Simulation summary

1. Hf3TaAl2C2 (space group P3m1): r²SCAN bulk modulus 159 GPa
2. PbSnTe2 (space group R-3m): r2SCAN+rVV10 bulk modulus 46 GPa